[DFT-PBE] CuNiTe2 (10-10) (P-3m1, trigonal), slab thickness = 10.8 Å: average nearest-neighbour interatomic distance = 2.615 Å, separation of the film's two opposite outermost atomic planes = 9.486 Å, shortest interatomic distance = 2.560 Å